First-principles data

formula	symmetry	case	theory	remark	result
I adsorbed on clean Ge(100)-p(2×2) with tilted dimers, 6.3 atoms/nm²	-	1.28 nm² cell	RPBE//r2SCAN+rVV10	r2SCAN+rVV10 missed its lab check on level shifts	shift of the vacuum level from the unmodified surface (against the potential deep in the slab) 0.65 eV
bixbyite In2O3	Ia-3	Ag on In's site, on the In site with 6 O neighbours at a mean 2.18 Å, net spin 0 μB at charge +2 and 1 μB at charge +1	DD-r2SCAN	a lower electronic state was found; such barriers missed their lab check, and real ones can be far lower	Marcus capture barrier (electron capture at charge +2) 0.77 eV
amorphous In-Ga-O with In:Ga = 2:1	-	O atom (of those within 4 Å) whose 1s level changes most at an O vacancy holding one H (charge +1)	LAK on r2SCAN geometries	such values missed their lab check; a learned potential made the glass; some sites aren't minima in HSE06; some sites include a lasting rearrangement of the glass	size of the quadrupole coupling C_Q of ¹⁷O (mean over the 8 sites where it's bonded to 3 In and 1 Ga) 2.54 MHz; size of the quadrupole coupling C_Q of ¹⁷O (mean over the 3 sites where it's bonded to 4 In) 2.43 MHz
clean (001) surface of monoclinic ZrO₂	-	ordered monolayer of the phosphonic acid C10H6F17O3P (R-PO(OH)2 → RPO3H* + H*, R = 1H,1H,2H,2H-perfluorodecyl, H* on a surface anion)	BEEF-vdW on rev-vdW-DF2 geometries	not checked against measurements; the surface may rebuild to a lower form; a small difference, which magnifies errors; at one density or more, protons moved, so the layer isn't quite the equation's product; at one density or more, includes a rearrangement of the surface; at one density or more, the reference surface relaxed to a lower form	reaction energy per added molecule (on going from 1.86 to 2.48 per nm², negative if favourable) -2.3 eV
cubic N1 Ti1	Fm3̄m, #225	decohesion at a (100) layer of zirconium atoms substituting for titanium, 2.79 Zr per nm² or 1 per 4 primitive cells of the plane, neutral cell, cut between atomic planes 2.12 Å apart, with Ti and N outermost on both sides	RPBE on rescaled r2SCAN geometries	not checked against measurements	change in the rigid work of separation per Zr atom (from the pure crystal's) -0.45 eV; peak traction (in rigid separation, estimated at r2SCAN's peak opening) 24.9 GPa; relative change in the peak traction (from the pure crystal's, estimated at r2SCAN's peak opening) -7.7 %
wurtzite GaN	P63mc	interstitial Au, charge +2, spin 1/2, about Cs symmetry, nucleus: Ga with 4 N at 1.88 to 2.22 Å, 1 Au at 2.33 Å and 3 Ga at 2.57 to 2.73 Å, part of the defect, 3.54 Å from the atom with the most spin	DD-PBE0 on HSE06 geometries	-	quadrupole coupling eQVzz/h of ⁶⁹Ga -50.1 MHz; net spin on the atom (in its Voronoi cell) -0.001 electrons
Sc/Mo co-substituted Pca2₁ ZrO₂ (Sc on 12.5% of cation sites, Mo on 6.25% of cation sites)	-	stress-free, one quasi-random Zr26Sc4Mo2O64 cell, uniform polarization reversal with the polar and spacer layers swapping roles	HSE06 on r2SCAN+rVV10 geometries	not checked against measurements; the band's highest image may be no saddle; may be too low, as this method's own top may lie elsewhere; another path to the same state is lower	switching barrier 2.7 meV per formula unit
reactant complex (RC) for HfF₄ + (CH₃)₃CNH₂ → Hf((CH₃)₃CNH)F₃ + HF (protolysis, gas phase)	-	singlet	ωB97X-D3(BJ)	-	Hf-F distance (bond that the reaction breaks) 1.93 Å; Hf-F Mayer bond order (bond that the reaction breaks) 0.91; H-N distance (bond that the reaction breaks) 1.02 Å; H-N Mayer bond order (bond that the reaction breaks) 0.95; Hf-N distance (bond that the reaction forms) 2.41 Å; Hf-N Mayer bond order (bond that the reaction forms) 0.35
the reaction HCHO* → CH2* + O* on Rh(111) precovered with 2.5 Me-amd per nm²	-	1.57 nm² cell, Me-amd: N,N'-dimethylacetamidinate	optB88-vdW//rev-vdW-DF2	the same calculation in rev-vdW-DF2 missed its lab check on clean surfaces' barriers; any barrier to entering the layer is left out	energy of the transition state relative to the gas-phase reactant -0.08 eV
oxidation of the Si–Ge bond in the SiGe cluster model SiH₂(GeH₃)-GeH₃ by H₂O₂ in aqueous solution	-	6 further explicit waters, etchant at 1 mol/L, multistep oxidation	r2SCAN-D4/SMD//B3LYP-D4	this method missed its lab check; in ωB97M-V/SMD it lies below a neighboring minimum, so is no barrier from that side	Gibbs energy of the first transition state relative to the separated reactants (Si-O forms and H transfer, 25 °C) 75.9 kJ/mol
Mo(110)/a-SiO₂/Mo(110) stack with 1.8 extra O atoms per nm²	-	interstitial F (1.7 Å into the amorphous SiO2 from the electrode's outer plane; nearest its centre are F at 0.0 Å, Mo at 2.1 Å and Mo at 2.1 Å) in a stack	PBEsol on r2SCAN geometries	atoms' shifts narrowly missed their lab check; one small model of the interface; the stack has a lower, rebuilt form	initial-state Mo 3d binding-energy shift caused by the defect (one atom 3.3 Å from the defect's centre) 0.00 eV; initial-state Si 2p binding-energy shift caused by the defect (one atom 3.3 Å from the defect's centre) -0.03 eV; initial-state O 1s binding-energy shift caused by the defect (mean over 2 atoms 3.4 Å from the defect's centre) -0.05 eV; initial-state Mo 3d binding-energy shift caused by the defect (one atom 3.5 Å from the defect's centre) 0.01 eV; initial-state O 1s binding-energy shift caused by the defect (one atom 3.7 Å from the defect's centre) -0.03 eV; initial-state Si 2p binding-energy shift caused by the defect (mean over 2 atoms 3.8 Å from the defect's centre) -0.01 eV
rhombohedral BaTiO3	R3m	Zn on Ba's site	HSE06	the carriers may be the host's own; a charge may not be stable; the host's gap is unsure	transition level above valence band (+4/+3) 0.38 eV; transition level below conduction band (+4/+3) 3.78 eV; transition level above valence band (+3/+2) 0.66 eV; transition level below conduction band (+3/+2) 3.50 eV; transition level above valence band (+2/0) 0.99 eV; transition level below conduction band (+2/0) 3.17 eV
O1 Zn1	-	(Cu_Zn + S_O) complex, charge +2, spin 1/2, about C1 symmetry, nucleus: S with 1 O at 1.65 Å, 1 Cu at 2.18 Å and 2 Zn at 2.38 to 2.41 Å, part of the defect, 2.18 Å from the atom with the most spin	DD-PBE0 on HSE06 geometries	-	quadrupole coupling eQVzz/h of ³³S -45.8 MHz; net spin on the atom (in its Voronoi cell) 0.189 electrons
antipolar orthorhombic (Pbca) HfO₂ co-doped with 6.25 cat.% Ba and 6.25 cat.% W	-	stress-free, one quasi-random Hf28Ba2W2O64 cell	HSE06 on r2SCAN+rVV10 geometries	not checked against measurements	energy relative to the polar Pca21 phase -5.4 meV per formula unit
amorphous In-Zn-O with In:Zn = 1:1	-	Zn atom (with a share of the trapped electrons; neighbours O at 1.91, 2.00 and 2.09 Å; nearest metal In at 2.51 Å; 3.61 Å from the defect) at interstitial H (charge -1; as a hydroxyl; nearest metals Zn at 2.5 Å, In at 2.6 Å, In at 2.8 Å, Zn at 2.8 Å and In at 3.5 Å)	r2SCAN ΔSCF	not checked against measurements; a learned potential made the glass; it may ionize in a larger cell; metals trap two of the electrons, and in HSE06 such forms are almost never as stable as charge +1; includes a lasting rearrangement of the glass; without the cell's charged background, about 0.2 eV higher per unit of positive charge	core-level Zn 2p binding-energy shift (relative to its element's mean in the defect-free film) -0.03 eV
a-La₂O₃/a-HfO₂ interface with a nearby oxygen vacancy	-	1.3 Å into the amorphous HfO2 from interface 1, at a site bonded to 3 Hf + 1 La	HISS	one site in one model; the glass itself may hold the carrier; the defect moves or rebonds away from this site; a lower structure may be missing; the same calculation in HSE06 missed its lab check	transition level above valence band of amorphous La2O3 (+2/0) 4.42 eV